Simulation summary

| crystal | theory | remark | ΔE_f (vs. Hf(s), CH4(g), HCl(g), NH3(g), H2(g)) [eV] |
|---|---|---|---|
| HfCp2(NH)Cl adsorbed on Hf/N-terminated HfN(100) | RPBE//rev-vdW-DF2 | the same calculation in rev-vdW-DF2 missed its lab check | 9.04 |